rev-vdW-DF2 run on adsorbed AlH3Cl on Cu(111) (remark: some starts fell apart, so it may be short-lived) finished: minimum adsorbate–surface Al–Cu distance = 2.55 Å, minimum adsorbate–surface H–Cu distance = 1.62 Å, Al–Cl bond distance in the adsorbate = 2.11 Å, longest Al-H bond length in the adsorbate = 1.75 Å
rev-vdW-DF2 run on Al(dmap) adsorbed on Al-terminated θ-CuAl2(001), dmap: 1-dimethylamino-2-propoxide finished: minimum adsorbate–surface Al–Cu distance = 2.55 Å, shortest adsorbate-surface Al-Al bond length = 2.62 Å, minimum adsorbate–surface O–Al distance = 1.89 Å, longest C–C bond in the adsorbed species = 1.53 Å, Al–O bond distance in the adsorbate = 1.89 Å, C–O bond distance in the adsorbate = 1.43 Å